First-principles data

r2SCAN predicts that Ca7B2 (P2/m) has a net magnetization of 0.00 μB per atom. r2SCAN+U predicts that CaFeScO₄ (Pnma) has a largest site-resolved magnetic moment of 3.72 Bohr magnetons, a net magnetization of 0.00 T and a magnetic energy difference ΔE = E_other − EFM (lowest-energy other order) of -7 meV per magnetic atom. the RPA on the bulk modulus (on r2SCAN's orbitals) predicts that TaRe4C5 (Amm2) has a RPA bulk modulus of 398 GPa. r2SCAN+U gives a (112̄3)-oriented surface of LiMnF₃ (R3c) (remark: perhaps lowered by a distortion) an E_surf of 0.69 J/m². r2SCAN predicts that MgTa2N4 (P2/c) has a theoretical direct gap Eg^dir of 0.52 eV. r2SCAN+U+rVV10 predicts that Ni2Sc5SbO12 (I212121) has a largest site-resolved magnetic moment of 1.70 Bohr magnetons, a net magnetization of 0.00 T and a magnetic energy difference ΔE = E_other − EFM (lowest-energy other order) of -2.8 meV per magnetic atom. r2SCAN gives AlNbN₂ (P6₃/mmc) an E_form of -1.40 eV per atom. r2SCAN+rVV10 predicts that ScPS4 (Pnna) has an E_form of -1.06 eV per atom. r2SCAN+rVV10 gives TaCO₄ (P2₁/c) an E_form of -2.28 eV per atom. r2SCAN gives Ce₃EuErN₅ (P1̄) an E_form of -1.69 eV per atom. r2SCAN predicts that K12Ga5Ge7H41 (Pm) has an energy cost of H₂ loss of 0.20 eV per molecule and a relative mass loss Δm/m0 for the first H₂ release step of 1.03 %. r2SCAN predicts that Mn₃CoNiB₅ (Cmcm) has an E_form of -0.34 eV per atom.